Simulation summary

compound	system	method	remark	result
a-SiO2 (4.1 OH/nm²)	etch step (*O)3SiF + FNO(g) → (*O)2SiF2 + *ONO (FNO breaking the Si-O back bond), reacting Si: initial d(Si-F) = 1.58 Å, d(Si-O) = 1.60, 1.61, 1.63 Å, 1.60 Å bond broken, 1.45 nm² supercell	r²SCAN+rVV10	one patch of a glass that a learned potential made; one site of one small amorphous model; the reference surface relaxed to a lower form; the surface is metastable, as it has a lower form	ΔE_ZPE, adsorbed reactant to TS 0.01 eV; ZPE correction to E_TS (referenced to the separated reactants) 0.03 eV; ZPE(adsorbed reactant state) − ZPE(separated reactants) 0.02 eV; ΔZPE_rxn (separated reactants → product) 0.03 eV
clean Si(001)-2x1	reaction Si3H8(g) → SiH(SiH3)2* + H* (dissociative adsorption) at neighbouring atoms of two dimers in one row (bare Si and bare Si), 2.36 nm² surface cell	r²SCAN+rVV10	-	change in activation energy on including ZPE, with the adsorbed state as the initial state -0.06 eV; zero-point correction to E_TS, with the separated reactants as the zero of energy -0.04 eV; change in the pre-reaction adsorption energy on including ZPE 0.02 eV